Simulation summary

formula, case, functional, remark, vertical optical transition energy for hole ionization at q = +1 [eV]
monoclinic HfO2, "Hf vacancy, net magnetization 1 μB (q = +1), 0 μB (q = 0)", HSE06, the same atoms are lower as another defect; the host also self-traps holes; such energies were too low in their lab check, 2.28